First-principles data

Crystal; Space group; Case; experiment; Functional; Calculated lowest direct bandgap [eV]
InNbO4; P2/c; -; -; PBE0; 5.78
CdI2-type CoI₂; -; on the r2SCAN+U+rVV10 structure; -; HISS; 3.47
cristobalite-type BPO₄; -; -; -; HSE06+D3; 9.89
antimonselite (Sb₂Se₃); -; -; smallest direct gap = 1.17 eV (orthorhombic, 298 K); r2SCAN0; 2.39